Calculated properties

ligand loss from Al(N(CH<sub>3</sub>)<sub>2</sub>)2* to give Al(N(CH<sub>3</sub>)<sub>2</sub>)* and N(CH<sub>3</sub>)<sub>2</sub>* on aluminum/ruthenium-terminated RuAl(110) by optB88-vdW//rev-vdW-DF2 (remark: this method puts whole depositions too far uphill) → reaction energy with each species adsorbed separately 0.25 eV
4H-SiC(0001) surface with each topmost Si atom terminated by one H atom, etch step (*C)3Si• + HF(g) → (*C)3SiF + H(g) (the dangling bond taking F from HF), 0.98 nm² cell by RPBE//r2SCAN+rVV10 (remark: not checked against measurements; on the hexagonally stacked one of this polytype's two terraces) → adsorption energy of the pre-reaction complex (negative if exothermic) -0.07 eV, energy of the separated products relative to the separated reactants -0.29 eV, ΔE<sub>rxn</sub> from isolated reactants to adsorbed products (before desorption) 0.06 eV
Al(C2H5)2(EtCp) adsorbed on Al-terminated Ni2Al3(10-11) by optB88-vdW//rev-vdW-DF2 (remark: the same calculation in rev-vdW-DF2 missed its lab check on binding energies; an adsorbate's ring lies on the surface, and has nearly left its metal) → harmonic-oscillator adsorption free energy at 10 Pa, 200 °C -0.75 eV, harmonic-oscillator adsorption free energy at 10 Pa, 300 °C -0.44 eV, harmonic-oscillator adsorption free energy at 10 Pa, 400 °C -0.14 eV
Si, substitutional Pt adjacent to substitutional Sn (Pt<sub>Si</sub>–Sn<sub>Si</sub>), in its lowest form at each charge by r2SCAN → lowest principal value of the force dipole tensor at defect charge q = -1, Fermi level at the top of the valence band (positive when it dilates the crystal) -1.9 eV, intermediate principal value of the elastic dipole tensor (positive = expansive) for charge state -1, Fermi level at the VBM 5.9 eV, highest principal component of the elastic dipole tensor, P<sub>max</sub> (charge state -1, Fermi level at the valence band maximum, positive for expansion of the host) 14.3 eV
Ti<sub>3</sub>SiC<sub>2</sub> (space group P6<sub>3</sub>/mmc), Mg incorporated on the Ti sublattice (Mg<sub>Ti</sub>), the lowest of the inequivalent sites by RPBE on r2SCAN geometries (remark: not checked against measurements) → Mg impurity formation energy, referenced to bulk Mg and bulk Ti 2.66 eV
FE Hf<sub>0.5</sub>Zr<sub>0.5</sub>O<sub>2</sub>(001) (Pca2_1) between Si-terminated CoSi<sub>2</sub>(001) plates with no voltage across them, 8 cation planes thick, ordered alloy, fluorite-type CoSi2 strained to fit the film, abrupt single-domain model, polarization counted from cubic fluorite, with 1/2 O removed for each outermost cation at its top interface, polarized toward the top interface, planes counted from the interface that the polarization points away from by r2SCAN+rVV10 (remark: not checked against measurements; the electrode is strained by up to 5.1%) → mean QTAIM charge of the cations in cation plane 7 2.66 e, mean QTAIM charge of the cations in cation plane 8 2.14 e
amorphous Ga-Zn oxide (Ga:Zn = 5:1), O atom (bonded to 3 Ga at 1.83 to 1.91 Å), defect-free, quenched sample 5 by LAK on r2SCAN geometries (remark: such values missed their lab check; a learned potential made the glass) → nuclear quadrupole coupling constant C_Q of ¹⁷O 5.18 MHz
cyclo[CCH<sub>2</sub>CH<sub>2</sub>CHCHCH<sub>2</sub>CHCH](ads) on Rh(100) by rev-vdW-DF2 → q<sub>ads</sub> (Bader) -0.32 e, work function shift on adsorption at 1 adsorbate per 1.16 nm² -1.05 eV, highest-frequency harmonic mode of the adsorbate 3016 cm⁻¹